Computed values

| formula | symmetry | functional | result |
|---|---|---|---|
| C13H18O2 | P-1 | r2SCAN+rVV10 | stiffness coefficient c44 8.0 GPa; stiffness coefficient c55 6.3 GPa; stiffness coefficient c66 10.3 GPa; stiffness coefficient c14 2.8 GPa; stiffness coefficient c15 1.0 GPa; stiffness coefficient c16 3.7 GPa |
| tetragonal Cs2Li2TiS4 | P42/mcm, no. 132 | r2SCAN+rVV10 | stiffness coefficient c11 51.0 GPa; stiffness coefficient c12 9.1 GPa; stiffness coefficient c13 14.5 GPa; stiffness coefficient c33 35.6 GPa; stiffness coefficient c44 13.5 GPa; stiffness coefficient c66 13.9 GPa |
| monoclinic Sr8Pd2Au | C2/m, no. 12 | r2SCAN meta-GGA | stiffness coefficient c46 2.8 GPa |
| C10H12F6FeN4O6S2 | P-1 | r2SCAN+rVV10 | stiffness coefficient c11 15.8 GPa; stiffness coefficient c12 8.4 GPa; stiffness coefficient c13 9.1 GPa; stiffness coefficient c22 23.6 GPa; stiffness coefficient c23 10.1 GPa; stiffness coefficient c33 32.6 GPa |
| rhombohedral Ta6Nb | R-3, no. 148 | r2SCAN meta-GGA | stiffness coefficient c15 -2.8 GPa |
| orthorhombic Ba2Ni3As4 | Fmmm, no. 69 | r2SCAN meta-GGA | stiffness coefficient c11 95.9 GPa; stiffness coefficient c12 38.0 GPa; stiffness coefficient c13 23.4 GPa; stiffness coefficient c22 96.4 GPa; stiffness coefficient c23 26.9 GPa; stiffness coefficient c33 48.2 GPa |
| monoclinic Ba2CaLaTe4 | P2/m, no. 10 | r2SCAN+rVV10 | stiffness coefficient c11 67.9 GPa; stiffness coefficient c12 21.1 GPa; stiffness coefficient c13 31.5 GPa; stiffness coefficient c22 69.3 GPa; stiffness coefficient c23 32.1 GPa; stiffness coefficient c33 62.2 GPa |
| orthorhombic Y2CoC4 | Ibam, no. 72 | r2SCAN meta-GGA | stiffness coefficient c11 289 GPa; stiffness coefficient c12 126 GPa; stiffness coefficient c13 61.5 GPa; stiffness coefficient c22 205 GPa; stiffness coefficient c23 66.5 GPa; stiffness coefficient c33 322 GPa |